DFT results

DFT (LDA) run on Mo2SSeTe2 in Cm, monoclinic finished: directionally averaged hole effective mass (harmonic mean) = 1.404 m_e
DFT (PBE) run on aluminium antimonide (AlSb) in F-43m, cubic, -1.5% biaxial strain in the (110) plane finished: directionally averaged hole effective mass (harmonic mean) = 0.173 m_e, E_strained − E_unstrained = 4.372 meV per atom, ⟨σ∥⟩ (tension positive) = -1.597 GPa; vs experiment: unstrained AlSb (zincblende, F-43m): hole mass 0.4 m_e (300 K)
DFT (PBEsol) run on Ti2SiGeO8 in Immm, orthorhombic finished: directionally averaged hole effective mass (harmonic mean) = 1.680 m_e
DFT (PBE) run on Ti2CaBaO6 in P4mm, tetragonal, -1% uniaxial strain along [110] finished: directionally averaged hole effective mass (harmonic mean) = 1.587 m_e, E_strained − E_unstrained = 0.431 meV per atom, uniaxial stress (+ tensile, − compressive) = -1.379 GPa
GLLB-SC run on MgZn3O4 in Cc, -3% biaxial strain in the (001) plane, other dimensions held finished: directionally averaged hole effective mass (harmonic mean) = 1.099 m_e
DFT (PBEsol) run on Li2CdSnS4 in Pmn21, -1.5% biaxial strain in the (010) plane finished: directionally averaged hole effective mass (harmonic mean) = 0.646 m_e
DFT (PBEsol) run on ordered AlSe0.5S0.5 in Pmn21, orthorhombic finished: directionally averaged hole effective mass (harmonic mean) = 0.842 m_e
DFT (r2SCAN) run on beta-trisilicon tetranitride in P63/m, hexagonal finished: directionally averaged hole effective mass (harmonic mean) = 1.032 m_e
DFT (r2SCAN) run on Cd4SeTe3 in Cm, -1.2% biaxial strain in the (100) plane finished: directionally averaged hole effective mass (harmonic mean) = 0.240 m_e, E_strained − E_unstrained = 2.563 meV per atom, ⟨σ∥⟩ (tension positive) = -0.910 GPa
DFT (PBE) run on ZnCa5O6 in P-6m2, hexagonal, +1.5% biaxial strain in the (0001) plane finished: directionally averaged hole effective mass (harmonic mean) = 3.477 m_e, E_strained − E_unstrained = 3.043 meV per atom, ⟨σ∥⟩ (tension positive) = 2.174 GPa
PW91 run on Ba2ZrTiO6 in P4/mmm, at 2 GPa (remark: doubtful) finished: directionally averaged hole effective mass (harmonic mean) = 1.212 m_e
DFT (PBEsol) run on Ga6P5As in P-4m2, tetragonal, +1% uniaxial strain along [100], other dimensions held finished: directionally averaged hole effective mass (harmonic mean) = 0.189 m_e, E_strained − E_unstrained = 0.885 meV per atom, uniaxial stress (+ tensile, − compressive) = 1.559 GPa
DFT (PBEsol) run on CaZrTa2O8 in C2, -1% biaxial strain in the (100) plane finished: directionally averaged hole effective mass (harmonic mean) = 1.957 m_e, E_strained − E_unstrained = 2.799 meV per atom, ⟨σ∥⟩ (tension positive) = -3.600 GPa
DFT (PBEsol) run on Sc2In2AlN5 in R3m, -1.5% uniaxial strain along [0001] finished: directionally averaged hole effective mass (harmonic mean) = 0.608 m_e, E_strained − E_unstrained = 3.071 meV per atom, uniaxial stress (+ tensile, − compressive) = -5.663 GPa
DFT (PBEsol) run on ordered Ga0.2Al0.8N in R3m, rhombohedral finished: directionally averaged hole effective mass (harmonic mean) = 0.682 m_e, polycrystalline shear modulus in the Voigt-Reuss-Hill approximation = 115.6 GPa, Hill Young's modulus EH = 290.4 GPa, C11 = 392.3 GPa, C12 = 119.8 GPa
LAK run on TaBiSn2O6 in I4/m, tetragonal finished: directionally averaged hole effective mass (harmonic mean) = 0.476 m_e
DFT (PBEsol) run on ordered Hf0.25Zr0.75O2 in Amm2, orthorhombic (remark: doubtful) finished: directionally averaged hole effective mass (harmonic mean) = 1.617 m_e
DFT (PBEsol) run on MgSrBaO3 in Imm2, orthorhombic finished: directionally averaged hole effective mass (harmonic mean) = 1.062 m_e
SCAN run on TiSnSr2O6 in P4/mmm, tetragonal (remark: doubtful) finished: directionally averaged hole effective mass (harmonic mean) = 1.142 m_e
vdW-DF-cx run on HfPbLa2O6 in R-3, rhombohedral, at 4 GPa finished: directionally averaged hole effective mass (harmonic mean) = 0.864 m_e
mBJ run on Al6GaBAs8 in P-42m, tetragonal finished: directionally averaged hole effective mass (harmonic mean) = 0.278 m_e
LDA (VWN) run on Cd2Bi2Se5 in P-3m1 (remark: doubtful: the gap is so narrow that the bands may be inverted) finished: directionally averaged hole effective mass (harmonic mean) = 0.204 m_e
DFT (PBEsol) run on GaInYN3 in C2/m, monoclinic finished: directionally averaged hole effective mass (harmonic mean) = 0.658 m_e
DFT (PBEsol) run on YSi2NbO8 in I-4, tetragonal finished: directionally averaged hole effective mass (harmonic mean) = 1.501 m_e
PBEsol+SOC run on GaBAs2 in P-4m2, tetragonal finished: directionally averaged hole effective mass (harmonic mean) = 0.148 m_e
rev-vdW-DF2 run on hexagonal boron nitride, +2% biaxial strain in the (0001) plane (remark: doubtful) finished: directionally averaged hole effective mass (harmonic mean) = 1.183 m_e, E_strained − E_unstrained = 22.56 meV per atom
DFT (PBEsol) run on ferroelectric LiTaO3 in R3c, +1% uniaxial strain along [11-20], other dimensions held (remark: doubtful) finished: directionally averaged hole effective mass (harmonic mean) = 2.198 m_e
DFT (LDA) run on ordered Ge1.5Si1.5N4 in C2, monoclinic, +3% shear strain between [010] and [001] (remark: doubtful) finished: directionally averaged hole effective mass (harmonic mean) = 1.263 m_e
DFT (PBE) run on Nb2LiKO6 in R3, rhombohedral, on the lattice of LiAgNb2O6 (remark: doubtful) finished: directionally averaged hole effective mass (harmonic mean) = 7.649 m_e
RPBE run on Al2Ga5N7 in R-3m, rhombohedral finished: directionally averaged hole effective mass (harmonic mean) = 0.721 m_e
DFT (PBEsol) run on ZrSi7C8 in P3m1, trigonal finished: directionally averaged hole effective mass (harmonic mean) = 1.047 m_e
DFT (r2SCAN) run on MgTe3 in P-421m, tetragonal (remark: doubtful) finished: directionally averaged hole effective mass (harmonic mean) = 0.361 m_e